When monoclinic Al2AsGa3O10 in C2/m is calculated with r2SCAN+rVV10, the interband spacing to the next-higher band at the electron band edge is 1.83 eV, the minimum energy spacing between the highest and second-highest valence bands near the band edge is 0.00 eV, the effective hole mass m_h* along the direction of smallest mass is 2.80 mₑ, the hole effective mass in the heaviest direction is 16.76 mₑ, the absolute VBM offset between spin channels is 0.00 eV and the splitting between the top two valence bands at the VBM is 0.06 eV.
When monoclinic BeNa2Se4Si in C2 is calculated with r²SCAN, the interband spacing to the next-higher band at the electron band edge is 0.38 eV, the minimum energy spacing between the highest and second-highest valence bands near the band edge is 0.40 eV, the effective hole mass m_h* along the direction of smallest mass is 0.42 mₑ, the hole effective mass in the heaviest direction is 1.12 mₑ, the absolute VBM offset between spin channels is 0.00 eV and the splitting between the top two valence bands at the VBM is 0.45 eV.
We ran r2SCAN+rVV10 on orthorhombic DyLiO2 in Pnma and found that its interband spacing to the next-higher band at the electron band edge is 0.02 eV, its minimum energy spacing between the highest and second-highest valence bands near the band edge is 0.00 eV, its effective hole mass m_h* along the direction of smallest mass is 3.32 mₑ, its hole effective mass in the heaviest direction is 5.52 mₑ, its absolute VBM offset between spin channels is 0.00 eV and its splitting between the top two valence bands at the VBM is 0.06 eV.
When tetragonal BLiS2 in I-42d is calculated with r²SCAN, the interband spacing to the next-higher band at the electron band edge is 2.55 eV, the minimum energy spacing between the highest and second-highest valence bands near the band edge is 0.65 eV, the effective hole mass m_h* along the direction of smallest mass is 0.43 mₑ, the hole effective mass in the heaviest direction is 0.64 mₑ, the absolute VBM offset between spin channels is 0.00 eV and the splitting between the top two valence bands at the VBM is 0.72 eV.
When monoclinic AlBeLiS4Zn in Pc is calculated with r²SCAN, the interband spacing to the next-higher band at the electron band edge is 0.57 eV, the minimum energy spacing between the highest and second-highest valence bands near the band edge is 0.01 eV, the effective hole mass m_h* along the direction of smallest mass is 0.76 mₑ, the hole effective mass in the heaviest direction is 2.13 mₑ, the absolute VBM offset between spin channels is 0.00 eV and the splitting between the top two valence bands at the VBM is 0.07 eV.
When orthorhombic ordered Mg0.5Zn0.5O in Pmmn is calculated with r²SCAN, the interband spacing to the next-higher band at the electron band edge is 3.52 eV, the minimum energy spacing between the highest and second-highest valence bands near the band edge is 0.00 eV, the effective hole mass m_h* along the direction of smallest mass is 0.71 mₑ, the hole effective mass in the heaviest direction is 6.24 mₑ, the absolute VBM offset between spin channels is 0.00 eV and the splitting between the top two valence bands at the VBM is 0.25 eV.
We ran r²SCAN on trigonal Bi2CaO6 in P-31m and found that its interband spacing to the next-higher band at the electron band edge is 2.33 eV, its minimum energy spacing between the highest and second-highest valence bands near the band edge is 0.10 eV, its effective hole mass m_h* along the direction of smallest mass is 2.32 mₑ, its hole effective mass in the heaviest direction is 11.95 mₑ, its absolute VBM offset between spin channels is 0.00 eV and its splitting between the top two valence bands at the VBM is 0.49 eV.
We ran r2SCAN+rVV10 on wurtzite MgTe in P6_3mc and found that its interband spacing to the next-higher band at the electron band edge is 0.41 eV, its minimum energy spacing between the highest and second-highest valence bands near the band edge is 0.00 eV, its effective hole mass m_h* along the direction of smallest mass is 0.90 mₑ, its hole effective mass in the heaviest direction is 1.74 mₑ, its absolute VBM offset between spin channels is 0.00 eV and its splitting between the top two valence bands at the VBM is 0.03 eV.
We ran r²SCAN on YAgO2 in R-3m and found that its interband spacing to the next-higher band at the electron band edge is 3.33 eV, its minimum energy spacing between the highest and second-highest valence bands near the band edge is 0.53 eV, its effective hole mass m_h* along the direction of smallest mass is 1.34 mₑ, its hole effective mass in the heaviest direction is 2.52 mₑ, its absolute VBM offset between spin channels is 0.00 eV and its splitting between the top two valence bands at the VBM is 0.63 eV.
We ran r2SCAN+rVV10 on orthorhombic AlGaO3 in Pna2_1 and found that its interband spacing to the next-higher band at the electron band edge is 2.38 eV, its minimum energy spacing between the highest and second-highest valence bands near the band edge is 0.00 eV, its effective hole mass m_h* along the direction of smallest mass is 7.61 mₑ, its hole effective mass in the heaviest direction is 23.97 mₑ, its absolute VBM offset between spin channels is 0.00 eV and its splitting between the top two valence bands at the VBM is 0.02 eV.
When orthorhombic AsBO6Si in P2_12_12_1 is calculated with r2SCAN+rVV10, the interband spacing to the next-higher band at the electron band edge is 0.58 eV, the minimum energy spacing between the highest and second-highest valence bands near the band edge is 0.00 eV, the effective hole mass m_h* along the direction of smallest mass is 7.09 mₑ, the hole effective mass in the heaviest direction is 14.92 mₑ, the absolute VBM offset between spin channels is 0.00 eV and the splitting between the top two valence bands at the VBM is 0.07 eV.
We ran r2SCAN+U on triclinic CoMg4O48P16V3 in P-1 and found that its interband spacing to the next-higher band at the electron band edge is 1.05 eV, its minimum energy separation to the next conduction band for states near the CBM is 1.05 eV, its energy of the lowest opposite-spin conduction state above the conduction band minimum is 1.64 eV, its effective hole mass m_h* along the direction of smallest mass is 6.60 mₑ, its splitting between the top two valence bands at the VBM is 0.09 eV and its minimum energy spacing between the highest and second-highest valence bands near the band edge is 0.00 eV.
When ScTaO4 in P21/c is calculated with r2SCAN+rVV10, the interband spacing to the next-higher band at the electron band edge is 0.59 eV, the minimum energy spacing between the highest and second-highest valence bands near the band edge is 0.26 eV, the effective hole mass m_h* along the direction of smallest mass is 2.01 mₑ, the hole effective mass in the heaviest direction is 2.85 mₑ, the absolute VBM offset between spin channels is 0.00 eV and the splitting between the top two valence bands at the VBM is 0.26 eV.
When trigonal AsGeInO6 in P-31c is calculated with r2SCAN+rVV10, the interband spacing to the next-higher band at the electron band edge is 2.67 eV, the minimum energy spacing between the highest and second-highest valence bands near the band edge is 0.00 eV, the effective hole mass m_h* along the direction of smallest mass is 2.29 mₑ, the hole effective mass in the heaviest direction is 11.38 mₑ, the absolute VBM offset between spin channels is 0.00 eV and the splitting between the top two valence bands at the VBM is 0.23 eV.
We ran r²SCAN on tsumgallite (GaHO2) and found that its interband spacing to the next-higher band at the electron band edge is 2.50 eV, its minimum energy spacing between the highest and second-highest valence bands near the band edge is 0.00 eV, its effective hole mass m_h* along the direction of smallest mass is 3.60 mₑ, its hole effective mass in the heaviest direction is 4.81 mₑ, its absolute VBM offset between spin channels is 0.00 eV and its splitting between the top two valence bands at the VBM is 0.22 eV.
We ran r2SCAN+rVV10 on monoclinic Br2ClPr in P2_1/m and found that its interband spacing to the next-higher band at the electron band edge is 0.28 eV, its minimum energy spacing between the highest and second-highest valence bands near the band edge is 0.06 eV, its effective hole mass m_h* along the direction of smallest mass is 1.74 mₑ, its hole effective mass in the heaviest direction is 5.37 mₑ, its absolute VBM offset between spin channels is 0.00 eV and its splitting between the top two valence bands at the VBM is 0.49 eV.
We ran r²SCAN on chalcopyrite BeN2Si and found that its interband spacing to the next-higher band at the electron band edge is 2.72 eV, its minimum energy spacing between the highest and second-highest valence bands near the band edge is 0.00 eV, its effective hole mass m_h* along the direction of smallest mass is 1.10 mₑ, its hole effective mass in the heaviest direction is 1.10 mₑ, its absolute VBM offset between spin channels is 0.00 eV and its splitting between the top two valence bands at the VBM is 0.02 eV.
We ran a calculation of effective masses (r2SCAN on HSE06's structure, without spin-orbit coupling) on monoclinic Na6O13Ta4 in P2_1 and found that its interband spacing to the next-higher band at the electron band edge is 0.01 eV, its minimum energy spacing between the highest and second-highest valence bands near the band edge is 0.00 eV, its effective hole mass m_h* along the direction of smallest mass is 2.44 mₑ, its absolute VBM offset between spin channels is 0.00 eV and its splitting between the top two valence bands at the VBM is 0.02 eV.
When monoclinic AlO12Sb3Sc2 in P2_1/c is calculated with r2SCAN+rVV10, the interband spacing to the next-higher band at the electron band edge is 1.09 eV, the minimum energy spacing between the highest and second-highest valence bands near the band edge is 0.00 eV, the effective hole mass m_h* along the direction of smallest mass is 1.58 mₑ, the hole effective mass in the heaviest direction is 2.53 mₑ, the absolute VBM offset between spin channels is 0.00 eV and the splitting between the top two valence bands at the VBM is 0.18 eV.
We ran r²SCAN on orthorhombic Be4S5Zn in Cmc2_1 and found that its interband spacing to the next-higher band at the electron band edge is 0.10 eV, its minimum energy spacing between the highest and second-highest valence bands near the band edge is 0.00 eV, its effective hole mass m_h* along the direction of smallest mass is 0.89 mₑ, its hole effective mass in the heaviest direction is 1.45 mₑ, its absolute VBM offset between spin channels is 0.00 eV and its splitting between the top two valence bands at the VBM is 0.00 eV.
We ran r²SCAN on Li2CdGeS4 in I-4 and found that its interband spacing to the next-higher band at the electron band edge is 0.86 eV, its minimum energy spacing between the highest and second-highest valence bands near the band edge is 0.00 eV, its effective hole mass m_h* along the direction of smallest mass is 1.31 mₑ, its hole effective mass in the heaviest direction is 1.66 mₑ, its absolute VBM offset between spin channels is 0.00 eV and its splitting between the top two valence bands at the VBM is 0.00 eV.
We ran r2SCAN+rVV10 on CdCl2 in P42/mnm and found that its interband spacing to the next-higher band at the electron band edge is 3.19 eV, its minimum energy spacing between the highest and second-highest valence bands near the band edge is 0.00 eV, its effective hole mass m_h* along the direction of smallest mass is 1.20 mₑ, its hole effective mass in the heaviest direction is 2.84 mₑ, its absolute VBM offset between spin channels is 0.00 eV and its splitting between the top two valence bands at the VBM is 0.25 eV.
We ran r2SCAN+rVV10 on orthorhombic AlGa2InO6 in Pna2_1 and found that its interband spacing to the next-higher band at the electron band edge is 2.36 eV, its minimum energy spacing between the highest and second-highest valence bands near the band edge is 0.00 eV, its effective hole mass m_h* along the direction of smallest mass is 13.10 mₑ, its hole effective mass in the heaviest direction is 18.71 mₑ, its absolute VBM offset between spin channels is 0.00 eV and its splitting between the top two valence bands at the VBM is 0.05 eV.
We ran r2SCAN+rVV10 on orthorhombic Li5MgNaTe4 in Cmcm and found that its interband spacing to the next-higher band at the electron band edge is 0.41 eV, its minimum energy spacing between the highest and second-highest valence bands near the band edge is 0.00 eV, its effective hole mass m_h* along the direction of smallest mass is 0.77 mₑ, its hole effective mass in the heaviest direction is 1.76 mₑ, its absolute VBM offset between spin channels is 0.00 eV and its splitting between the top two valence bands at the VBM is 0.00 eV.
We ran r2SCAN+rVV10 on KAg2VO4 in I4/mcm and found that its interband spacing to the next-higher band at the electron band edge is 1.28 eV, its minimum energy spacing between the highest and second-highest valence bands near the band edge is 0.00 eV, its effective hole mass m_h* along the direction of smallest mass is 3.81 mₑ, its hole effective mass in the heaviest direction is 4.40 mₑ, its absolute VBM offset between spin channels is 0.00 eV and its splitting between the top two valence bands at the VBM is 0.00 eV.
When monoclinic B3In2O9Tl in C2/c is calculated with r2SCAN+rVV10, the interband spacing to the next-higher band at the electron band edge is 1.01 eV, the minimum energy spacing between the highest and second-highest valence bands near the band edge is 0.00 eV, the effective hole mass m_h* along the direction of smallest mass is 1.36 mₑ, the hole effective mass in the heaviest direction is 4.04 mₑ, the absolute VBM offset between spin channels is 0.00 eV and the splitting between the top two valence bands at the VBM is 0.17 eV.
We ran r2SCAN+rVV10 on GeO3Zn ilmenite and found that its interband spacing to the next-higher band at the electron band edge is 3.75 eV, its minimum energy spacing between the highest and second-highest valence bands near the band edge is 0.00 eV, its effective hole mass m_h* along the direction of smallest mass is 1.76 mₑ, its hole effective mass in the heaviest direction is 4.51 mₑ, its absolute VBM offset between spin channels is 0.00 eV and its splitting between the top two valence bands at the VBM is 0.35 eV.
We ran r²SCAN on monoclinic Al2Cu2S3Te in C2 and found that its interband spacing to the next-higher band at the electron band edge is 0.98 eV, its minimum energy spacing between the highest and second-highest valence bands near the band edge is 0.08 eV, its effective hole mass m_h* along the direction of smallest mass is 0.46 mₑ, its hole effective mass in the heaviest direction is 3.00 mₑ, its absolute VBM offset between spin channels is 0.00 eV and its splitting between the top two valence bands at the VBM is 0.12 eV.
We ran r2SCAN+rVV10 on rock-salt AlN and found that its interband spacing to the next-higher band at the electron band edge is 0.39 eV, its minimum energy spacing between the highest and second-highest valence bands near the band edge is 0.00 eV, its effective hole mass m_h* along the direction of smallest mass is 0.98 mₑ, its hole effective mass in the heaviest direction is 0.98 mₑ, its absolute VBM offset between spin channels is 0.00 eV and its splitting between the top two valence bands at the VBM is 0.00 eV.
When monoclinic As3Ho2O12Tl in C2/c is calculated with r2SCAN+rVV10, the interband spacing to the next-higher band at the electron band edge is 0.86 eV, the minimum energy spacing between the highest and second-highest valence bands near the band edge is 0.00 eV, the effective hole mass m_h* along the direction of smallest mass is 3.89 mₑ, the hole effective mass in the heaviest direction is 17.66 mₑ, the absolute VBM offset between spin channels is 0.00 eV and the splitting between the top two valence bands at the VBM is 0.01 eV.
We ran r2SCAN+rVV10 on monoclinic B2BaBiKO6 in C2/m and found that its interband spacing to the next-higher band at the electron band edge is 0.77 eV, its minimum energy spacing between the highest and second-highest valence bands near the band edge is 0.00 eV, its effective hole mass m_h* along the direction of smallest mass is 0.60 mₑ, its hole effective mass in the heaviest direction is 14.55 mₑ, its absolute VBM offset between spin channels is 0.00 eV and its splitting between the top two valence bands at the VBM is 0.20 eV.
When orthorhombic CdFHO in Pnma is calculated with r2SCAN+rVV10, the interband spacing to the next-higher band at the electron band edge is 2.15 eV, the minimum energy spacing between the highest and second-highest valence bands near the band edge is 0.00 eV, the effective hole mass m_h* along the direction of smallest mass is 0.70 mₑ, the hole effective mass in the heaviest direction is 41.27 mₑ, the absolute VBM offset between spin channels is 0.00 eV and the splitting between the top two valence bands at the VBM is 0.04 eV.